DFT results

hexagonal GaN, vacancy–vacancy complex (V_Ga–V_N) by DFT-HSE06 -> complex binding energy for Fermi energy at the valence band edge (positive = bound) 1.44 eV, complex binding energy for Fermi energy at mid-gap (positive = bound) 2.39 eV, complex binding energy for Fermi energy at the conduction band edge (positive = bound) 2.90 eV, complex binding energy for neutral pair from neutral constituents (positive = bound) 3.99 eV
monoclinic HfO2, lutetium–fluorine complex (Lu_Hf–F_i) by DFT-HSE06 (remark: the host may rearrange around Lu_Hf–F_i(-1); Lu_Hf–F_i can rearrange into a lower defect; the host may rearrange around F_i(0); F_i can rearrange into a lower defect) -> complex binding energy for (Lu_Hf–F_i)[−] formed from Lu_Hf[−] + F_i[0] (positive = bound) 0.47 eV
monoclinic ZrO2 (space group P21/c), La on Zr's site next to Mg on Zr's site by DFT-r2SCAN (remark: the host may rearrange around La_Zr–Mg_Zr(0)) -> complex binding energy for (La_Zr–Mg_Zr)[0] formed from La_Zr[0] + Mg_Zr[0] (positive = bound) 1.14 eV
sphalerite ZnSe, vacancy–vacancy complex (V_Se–V_Se) by DFT-r2SCAN -> complex binding energy for (V_Se–V_Se)[4+] formed from V_Se[2+] + V_Se[2+] (positive = bound) -1.40 eV, complex binding energy for (V_Se–V_Se)[2+] formed from V_Se[0] + V_Se[2+] (positive = bound) 0.48 eV, complex binding energy for (V_Se–V_Se)[0] formed from V_Se[0] + V_Se[0] (positive = bound) 0.52 eV
beta-Ga2O3 (space group C2/m), C on O's site next to Ti on Ga's site by DFT-r2SCAN (remark: C_O–Ti_Ga(+6) has rearranged away from the named sites; C_O–Ti_Ga(+6) may not be converged; the host may rearrange around C_O–Ti_Ga(+6); C_O(+5) may not be converged) -> complex binding energy for (C_O–Ti_Ga)[6+] formed from C_O[5+] + Ti_Ga[+] (positive = bound) -1.41 eV
c-Si, arsenic–vacancy complex (As_Si–V_Si) by DFT-HSE06 -> complex binding energy for Fermi energy at the valence band edge (positive = bound) 0.60 eV, complex binding energy for Fermi energy at mid-gap (positive = bound) 1.23 eV, complex binding energy for neutral pair from neutral constituents (positive = bound) 1.81 eV
BN (space group F-43m), carbon–oxygen complex (C_B–O_N) by DFT-HSE06 (remark: C_B–O_N(-3) has rearranged away from the named sites; some electrons of C_B–O_N(-3) may be the host's own) -> complex binding energy for Fermi energy at the conduction band edge (positive = bound) 2.16 eV
alpha-Al2O3 (space group R-3c), fluorine–hafnium complex (F_O–Hf_Al) by DFT-r2SCAN -> complex binding energy for (F_O–Hf_Al)[2+] formed from F_O[+] + Hf_Al[+] (positive = bound) -0.56 eV, complex binding energy for (F_O–Hf_Al)[+] formed from F_O[+] + Hf_Al[0] (positive = bound) 0.22 eV, complex binding energy for (F_O–Hf_Al)[0] formed from F_O[+] + Hf_Al[−] (positive = bound) 1.32 eV, complex binding energy for (F_O–Hf_Al)[−] formed from F_O[−] + Hf_Al[0] (positive = bound) 2.37 eV, complex binding energy for (F_O–Hf_Al)[2−] formed from F_O[−] + Hf_Al[−] (positive = bound) 2.60 eV
alpha-quartz GeO2, hafnium–hydrogen complex (Hf_Ge–H_i) by DFT-HSE06 -> complex binding energy for Fermi level at the host's own trapped hole's level (positive = bound) 0.09 eV, complex binding energy for Fermi energy at mid-gap (positive = bound) 0.26 eV, complex binding energy for neutral pair from neutral constituents (positive = bound) 0.05 eV
bixbyite Y2O3, germanium–hafnium complex (Ge_Y–Hf_Y) by DFT-r2SCAN (remark: some electrons of Ge_Y(-2) may be the host's own) -> complex binding energy for (Ge_Y–Hf_Y)[−] formed from Ge_Y[2−] + Hf_Y[+] (positive = bound) 0.95 eV, complex binding energy for (Ge_Y–Hf_Y)[2−] formed from Ge_Y[2−] + Hf_Y[0] (positive = bound) 1.00 eV
cubic Sc2O3 (space group Ia-3), Mg on Sc's site next to Si on Sc's site by PBE0 (remark: the host may rearrange around Mg_Sc(+1)) -> complex binding energy for (Mg_Sc–Si_Sc)[2+] formed from Mg_Sc[+] + Si_Sc[+] (positive = bound) 0.82 eV
CuAu-I ordered In0.5Ga0.5As (space group P-4m2), beryllium–vacancy complex (Be_Ga–V_As), compositionally ordered alloy by DFT-HSE06 -> complex binding energy for (Be_Ga–V_As)[2+] formed from Be_Ga[−] + V_As[+] + 2 h⁺ (positive = bound) 0.68 eV, complex binding energy for (Be_Ga–V_As)[0] formed from Be_Ga[−] + V_As[+] (positive = bound) 0.59 eV
HfSiO4 (space group I41/amd), P on Si's site next to a vacancy of Hf by PBE0 (remark: P_Si–v_Hf can rearrange into a lower defect; v_Hf(-4) may not be converged) -> complex binding energy for (P_Si–V_Hf)[3−] formed from P_Si[+] + V_Hf[4−] (positive = bound) 1.72 eV
bixbyite In2O3 (space group Ia-3), carbon–molybdenum complex (C_O–Mo_In) by PBE0 (remark: the host may rearrange around C_O–Mo_In(+8); C_O–Mo_In(+8) may not be converged; C_O(+5) may not be converged; a level of C_O–Mo_In may be missing) -> complex binding energy for (C_O–Mo_In)[8+] formed from C_O[5+] + Mo_In[3+] (positive = bound) -4.44 eV
C (space group Fd-3m), N on C's site next to a vacancy of C by DFT-r2SCAN -> complex binding energy for (N_C–V_C)[+] formed from N_C[+] + V_C[0] (positive = bound) 2.07 eV, complex binding energy for (N_C–V_C)[0] formed from N_C[+] + V_C[−] (positive = bound) 3.40 eV, complex binding energy for (N_C–V_C)[−] formed from N_C[0] + V_C[−] (positive = bound) 4.07 eV, complex binding energy for (N_C–V_C)[2−] formed from N_C[−] + V_C[−] (positive = bound) 3.82 eV
3C-SiC (space group F-43m), vacancy–vacancy complex (V_C–V_C) by DFT-HSE06 -> complex binding energy for (V_C–V_C)[4+] formed from V_C[2+] + V_C[2+] (positive = bound) -1.38 eV, complex binding energy for (V_C–V_C)[3+] formed from V_C[+] + V_C[2+] (positive = bound) -0.09 eV, complex binding energy for (V_C–V_C)[2+] formed from V_C[+] + V_C[+] (positive = bound) 1.14 eV, complex binding energy for (V_C–V_C)[+] formed from V_C[0] + V_C[+] (positive = bound) 1.55 eV, complex binding energy for (V_C–V_C)[0] formed from V_C[0] + V_C[0] (positive = bound) 1.55 eV
hexagonal La2O3 (space group P-3m1), N on O's site next to interstitial H by DFT-HSE06 -> complex binding energy for Fermi energy at mid-gap (positive = bound) 1.48 eV, complex binding energy for Fermi energy at the conduction band edge (positive = bound) -0.05 eV, complex binding energy for neutral pair from neutral constituents (positive = bound) 4.13 eV
ZB GaAs, copper–zinc complex (Cu_Ga–Zn_Ga) by DFT-HSE06 -> complex binding energy for (Cu_Ga–Zn_Ga)[0] formed from Cu_Ga[0] + Zn_Ga[−] + h⁺ (positive = bound) 0.13 eV, complex binding energy for (Cu_Ga–Zn_Ga)[−] formed from Cu_Ga[0] + Zn_Ga[−] (positive = bound) -0.02 eV, complex binding energy for (Cu_Ga–Zn_Ga)[2−] formed from Cu_Ga[−] + Zn_Ga[−] (positive = bound) -0.20 eV, complex binding energy for (Cu_Ga–Zn_Ga)[3−] formed from Cu_Ga[2−] + Zn_Ga[−] (positive = bound) -0.59 eV
molybdenite (MoS2) (space group P63/mmc), carbon–selenium complex (C_S–Se_S) by DFT-HSE06 -> complex binding energy for (C_S–Se_S)[0] formed from C_S[0] + Se_S[0] (positive = bound) 0.12 eV
beta-Si3N4, magnesium–magnesium complex (Mg_Si–Mg_Si) by PBE0 (remark: the host may rearrange around Mg_Si–Mg_Si(-1)) -> complex binding energy for (Mg_Si–Mg_Si)[−] formed from Mg_Si[−] + Mg_Si[0] (positive = bound) 1.24 eV
sinoite (Si2N2O), nitrogen–vacancy complex (N_O–V_O) by DFT-r2SCAN -> complex binding energy for (N_O–V_O)[2+] formed from N_O[0] + V_O[2+] (positive = bound) 0.08 eV, complex binding energy for (N_O–V_O)[+] formed from N_O[0] + V_O[+] (positive = bound) 0.71 eV, complex binding energy for (N_O–V_O)[0] formed from N_O[0] + V_O[0] (positive = bound) 0.00 eV, complex binding energy for (N_O–V_O)[−] formed from N_O[−] + V_O[0] (positive = bound) 0.03 eV, complex binding energy for (N_O–V_O)[2−] formed from N_O[−] + V_O[−] (positive = bound) -0.46 eV
MgO (space group Fm-3m), aluminum–aluminum complex (Al_Mg–Al_Mg) by DFT-r2SCAN -> complex binding energy for (Al_Mg–Al_Mg)[2+] formed from Al_Mg[+] + Al_Mg[+] (positive = bound) -0.39 eV
wurtzite AlN, oxygen–vacancy complex (O_N–V_N) by DFT-HSE06 -> complex binding energy for (O_N–V_N)[2+] formed from O_N[+] + V_N[+] (positive = bound) -0.53 eV, complex binding energy for (O_N–V_N)[+] formed from O_N[+] + V_N[0] (positive = bound) 0.23 eV, complex binding energy for (O_N–V_N)[0] formed from O_N[+] + V_N[−] (positive = bound) 1.10 eV, complex binding energy for (O_N–V_N)[−] formed from O_N[0] + V_N[−] (positive = bound) 1.72 eV, complex binding energy for (O_N–V_N)[2−] formed from O_N[−] + V_N[−] (positive = bound) 1.52 eV
zinc-blende Si0.5Ge0.5, vacancy–oxygen complex (V_Ge–O_i), compositionally ordered alloy by DFT-HSE06 (remark: v_Ge–O_i(-2) can rearrange into a lower defect; the host may rearrange around v_Ge–O_i(-2); v_Ge–O_i can rearrange into a lower defect; v_Ge(-3) can rearrange into a lower defect) -> complex binding energy for Fermi energy at the conduction band edge (positive = bound) 2.41 eV